Simulation summary

Q: What does N12-SX give for CaRb$_2$S$_4$Zn$_2$ (space group #12)?
A: The calculated electronic band gap is 3.54 eV.

Q: What does WC give for Bi substituting for Ge (site 2 of 7) in Ge7SSe3Te3 (space group Cm) (1 in 28) (remark: doubtful: it includes the strain energy of another functional's geometry)?
A: The substitution energy E$_{sub}$ is 0.64 eV.

Q: What does GGA-PBEsol give for a slab cut parallel to the (11$\bar{2}$0) plane of As$_2$PtY$_2$ (approximately 8 Å thick, indexed in the unit cell of the ordered structure)?
A: The IP is 3.89 eV.

Q: What does GGA-PBEsol give for Ni2Cu4SnSb7 (space group Pm)?
A: The average bond length from Sn to its 6 closest atoms is 2.854 Å and the average bond length from Sb to its 6 closest atoms is 2.779 Å.

Task: estimate the GGA-PBEsol result for Al$_3$Au$_3$La (space group #59).
Answer: wavenumber of the lowest-lying optical phonon at the Brillouin zone centre (negative if imaginary) 44.26 cm^-1

Task: estimate the HSE06 result for a (010) film of HfCo6Zn5 (about 12 Å thick ({110} on the underlying cubic axes), with Li for the outermost Zn) (remark: doubtful).
Answer: WF 3.01 eV

Task: estimate the GGA-PBEsol result for Ag substituting for Au ($\mathrm{Ag_{Au}}$) in AuInNi$_2$ (space group #123) (1-in-8 replacement) (remark: doubtful: the average over energy may be far from the value at the Fermi level itself, and can even change the other way).
Answer: D(E) averaged from about 0.4 eV below to about 0.4 eV above E$_F$ 0.572 states/eV per atom

Task: estimate the GGA-PBEsol result for Sb substituting for Se ($\mathrm{Sb_{Se}}$) in Co$_3$Se$_4$ (space group #141) (1-in-16 replacement).
Answer: D(E) averaged from about 0.4 eV below to about 0.4 eV above E$_F$ 0.685 states/eV per atom